Simulation summary

| Formula | Space group | Case | Method | Result |
|---|---|---|---|---|
| tetragonal NbPdTa | No. 129 | - | r2SCAN+SOC | N(E) within ~0.4 eV of EF 0.740 states/eV per atom |
| monoclinic Al6N4PSb | No. 8 | - | mBEEF | N(E) within ~0.4 eV of EF 0.090 states/eV per atom |
| Ta2WSnS8 | P1 | Se substituting for S (site 4 of 8), 1 in 16 | DFT-LDA | N(E) within ~0.4 eV of EF 0.364 states/eV per atom |
| Ti2Pd3In | P-3m1 | Au substituting for Pd (next to 1 In, 6 Pd and 7 Ti), 1 in 18 | AM05 | N(E) within ~0.4 eV of EF 0.944 states/eV per atom |
| tetragonal Au4Mg2PdZn | No. 123 | neutral Pd_Au, 32-atom simulation cell | r2SCAN meta-GGA | N(E) within ~0.4 eV of EF 0.296 states/eV per atom |
| Co2Zr3Si4 | C2/m | Mo substituting for Zr (13-fold site), 1 in 9 | DFT (PBEsol) | N(E) within ~0.4 eV of EF 0.605 states/eV per atom |
| orthorhombic CuGe2LaNi | No. 67 | Al_Ge (5-fold site), 1 out of 12 | DFT-LDA | N(E) within ~0.4 eV of EF 0.466 states/eV per atom |
| orthorhombic InNb12Pd3 | No. 47 | neutral v_Pd (site 1 of 2), 32-atom simulation cell | DFT (PBEsol) | N(E) within ~0.4 eV of EF 1.099 states/eV per atom |
| trigonal Al6Au3Sr2 | No. 157 | La_Sr, 1 out of 6 | HSE06 hybrid DFT | N(E) within ~0.4 eV of EF 0.341 states/eV per atom |
| tetragonal NbSbTa2 | No. 131 | - | vdW-DF3-opt2 | N(E) within ~0.4 eV of EF 0.590 states/eV per atom |
| Co3Tl2O8 | C2/m | - | DFT (PBEsol) | N(E) within ~0.4 eV of EF 0.655 states/eV per atom; electron spin polarization in an energy window around EF -24.19 %; Hill shear modulus 57.34 GPa; VRH-averaged elastic modulus E 153.2 GPa; highest Γ-point phonon frequency of the simulation cell 623.7 cm⁻¹; maximum local spin moment 0.316 μ_B |
| tetragonal SnTe3 | No. 123 | - | optB86b-vdW | N(E) within ~0.4 eV of EF 0.480 states/eV per atom |
| CrPt9Cu2 | P4/mmm | - | GAM | N(E) within ~0.4 eV of EF 1.031 states/eV per atom; electron spin polarization in an energy window around EF 18.82 %; maximum local spin moment 2.926 μ_B |
| hexagonal Ag3CaGa2 | No. 191 | neutral v_Ga, 36-atom simulation cell | r2SCAN meta-GGA | N(E) within ~0.4 eV of EF 0.369 states/eV per atom |
| V-phase AlSc2Si2 | - | - | HSE06 hybrid DFT | N(E) within ~0.4 eV of EF 0.285 states/eV per atom |
| tetragonal Au2InPd | No. 119 | - | HSE06 hybrid DFT | N(E) within ~0.4 eV of EF 0.277 states/eV per atom |
| BaAuIn2Ge | I4mm | neutral In vacancy, 25-atom cell | DFT (PBEsol) | N(E) within ~0.4 eV of EF 0.357 states/eV per atom |
| RhCo3 | R-3m | - | r2SCAN meta-GGA | N(E) within ~0.4 eV of EF 0.886 states/eV per atom; electron spin polarization in an energy window around EF -62.49 %; maximum local spin moment 2.118 μ_B |
| tetragonal Au2RhSc | No. 119 | Cu_Au (site 2 of 2), 1 out of 16 | DFT (PBEsol) | N(E) within ~0.4 eV of EF 0.481 states/eV per atom |
| rhombohedral Au4CuMg2Sn | No. 166 | neutral v_Au (14-fold site), 32-atom simulation cell | AM05 | N(E) within ~0.4 eV of EF 0.286 states/eV per atom |
| orthorhombic HfSc3 | No. 59 | - | HSE06 hybrid DFT | N(E) within ~0.4 eV of EF 1.147 states/eV per atom |
| tetragonal Al3Cu2Rh | No. 123 | Pb_Al (next to 6 Al, 4 Cu and 4 Rh), 1 out of 12 | vdW-DF-cx | N(E) within ~0.4 eV of EF 0.349 states/eV per atom |
| rhombohedral IrNi3Y2 | No. 166 | Co_Ir, 1 out of 4 | MS-PBEl | N(E) within ~0.4 eV of EF 0.823 states/eV per atom; electron spin polarization in an energy window around EF -13.54 %; total spin moment ms of the cell 2.084 μ_B; maximum local spin moment 1.182 μ_B |
| Ca2PdIn | P4/mmm | neutral Ca vacancy, 32-atom cell | r2SCAN+SOC | N(E) within ~0.4 eV of EF 0.440 states/eV per atom |